First-principles data

When the formation of SiBr2Cl* and an adsorbed chlorine atom from SiBr2Cl2* on silicon-terminated C49-type TiSi2(021) (Miller indices for a < c < b) is calculated with harmonic transition-state theory on RPBE//rev-vdW-DF2 (remark: the reactant is unbound in this method, so this means little), the log10 of the forward rate constant in s⁻¹ (200 °C) is 2.9, the log10 of the forward rate constant in s⁻¹ (300 °C) is 4.6 and the log10 of the forward rate constant in s⁻¹ (400 °C) is 5.8.
When tetragonal BaTiO3 [#99] (tetragonal perovskite structure, in shear on (001) along [010], other stresses relaxed) is calculated with RPBE (remark: in r2SCAN the structure is unstable, or nearly so, even before it's strained; the crystal gave way at the first strain), the true shear stress (at 0.35% shear strain) is -0.95 GPa.
We ran r²SCAN on V_Zr–V_Al complex in orthorhombic ZrAl [#63] (remark: not checked against measurements; a lower path may exist; uses lower magnetic states in which it wasn't relaxed) and found that its migration volume (along c) is -0.4 Å³, its Vineyard attempt frequency (along c) is 15 THz and its magnitude of the saddle's imaginary frequency (along c) is 2.6 THz.
When a Zn atom (bonded to 4 O; 2.58 Å from the defect) at interstitial H (charge +1; as a hydroxyl; nearest metals Ga at 2.4 Å, Ga at 2.5 Å, Ga at 2.5 Å, Zn at 2.6 Å and Zn at 2.7 Å) in amorphous Ga-Zn-O with Ga:Zn = 1:1 is calculated with HSE06 on r²SCAN geometries (remark: such values missed their lab check; a learned potential made the glass), the quadrupole coupling C_Q of ⁶⁷Zn is 17.4 MHz.
When the gas-phase dissociative ionization e⁻ + TaEt → Ta⁺ + C2H5 + 2 e⁻ is calculated with r²SCAN-D4//ωB97X-D3(BJ) (remark: not checked against measurements; an atom's spin-orbit lowering may be too small), the thermochemical threshold energy at 0 K is 9.56 eV.
We ran RPBE//rev-vdW-DF2 on CH3CH2OH(a) + N(CH3)2(a) → HN(CH3)2(a) + CH3CH2O(a) on a W(110) surface (remark: not checked against measurements) and found that its reaction energy (each species adsorbed separately) is -0.76 eV.
We ran PBE0-D3(BJ)//ωB97X-D3(BJ) on the gas-phase dissociative electron attachment e⁻ + SiCl2(OSiH3) → SiCl(OSiH3) + Cl⁻ (remark: not checked against measurements) and found that its thermochemical threshold energy at 0 K is -0.59 eV.
We ran r²SCAN on Al_Ga-F complex near the a-Al2O3/a-InGaZnO4 interface (0.4 Å deep in a-InGaZnO4, measured from interface 1) (remark: one site in one model; a metastable level in HSE06; the glass itself may hold the carrier; includes a wider rearrangement of the stack; the same calculation in HSE06 missed its lab check) and found that its transition level above valence band of amorphous InGaZnO4 (+1/0) is 1.00 eV and its transition level above valence band of amorphous InGaZnO4 (0/-1) is 0.18 eV.